DFT results

With PBEsol, we obtain for the (11-20) surface of La2CoSi (R3m) (4.0 Å film) a surface formation energy of 1.04 J m⁻².
Calculations on substitutional phosphorus on the nitrogen site (site 3 of 3) in Ti₇C₂N₅ (No. 166) (20% P substitution) with PBEsol yield a N(E) within ~0.4 eV of E_F of 0.413 states/eV per atom.
Calculations on In8Te2Se3S3 (Cm) with r2SCAN+D3(BJ) yield a mean interlayer distance of 8.501 Å.
With HSE06, we obtain for substitutional antimony on the tellurium site (site 1 of 3) in magnesium mercury telluride (MgHg₂Te₃) (No. 9) (sublattice concentration 1/18) a calculated widest DOS gap near the Fermi level E_F of 0.894 eV and a calculated HOMO-LUMO energy gap ΔE_HL of 0.000 eV.
With LDA, we obtain for the (010) surface plane of CuInGa₃ intermetallic (No. 11) (slab thickness = 3.9 Å) (remark: doubtful) a N(E) within ~0.2 eV of E_F of 0.335 states/eV per atom.
With r²SCAN, we obtain for substitutional erbium on the cadmium site in CdSe (cadmium selenide) (No. 225) (sublattice concentration 1/16) (remark: doubtful) a N(E) within ~0.4 eV of E_F of 0.168 states/eV per atom and a spin polarisation in the vicinity of the Fermi level of -77.55 %.
Calculations on the (010) surface plane of orthorhombic nickel germanide (slab thickness = 5.1 Å) with r2SCAN+rVV10 yield a work function φ of 4.61 eV.
With r²SCAN, we obtain for substitutional potassium on the strontium site (next to 12 Al, 3 Ca and 1 Sr) in Sr₃CaAl₈ intermetallic (No. 160) (sublattice concentration 1/12) a N(E) within ~0.4 eV of E_F of 0.494 states/eV per atom.
Calculations on RbCdSbCl₆ (No. 149) with PET-OMat-S (machine-learned potential) yield a ΔE_f of -1.40 eV/atom.
With optB88-vdW, we obtain for Rh substituting for Co in ZrIrCo4 (F-43m) (1 in 16) a N(E) within ~0.4 eV of E_F of 1.344 states/eV per atom, a spin polarisation in the vicinity of the Fermi level of -53.17 %, a M_tot per cell of 22.54 μ_B and a largest on-site spin moment of 1.429 μ_B.
Calculations on a neutral vacancy on the copper sublattice in copper molybdenum selenide (Cu₂MoSe₄) (No. 121) (supercell of 35 atoms) with HSE06 yield a calculated widest DOS gap near the Fermi level E_F of 1.452 eV and a calculated HOMO-LUMO energy gap ΔE_HL of 0.000 eV.
Calculations on the (001) surface of V4W5 (C2/m) (6.5 Å film) with PBEsol yield a work function φ of 3.68 eV.
Calculations on FeCo₉ intermetallic (No. 187) with PET-OMat-S (machine-learned potential) yield a ΔE_f of 0.02 eV/atom.
Calculations on a neutral vacancy on the bismuth sublattice (8-fold site) in barium bismuth oxide (Ba₄Bi₂O) (No. 11) (supercell of 28 atoms) with r²SCAN yield an avg. 1NN radial relaxation around the defect (+ outward, − inward) of 0.069 Å and a largest atomic shift in the host crystal of 0.113 Å.
Measurements on bulk HfO2 (phase not stated) find a smallest direct gap of 5.9 eV. Calculations on the (110) surface plane of ferroelectric orthorhombic hafnium oxide (slab thickness = 7.2 Å) with HSE06 yield a calculated lowest direct bandgap of 5.331 eV.
With PBEsol, we obtain for substitutional germanium on the copper site in chalcopyrite CuBSe₂ (sublattice concentration 1/10) a M_tot per cell of 0.926 μ_B and a largest on-site spin moment of 0.211 μ_B.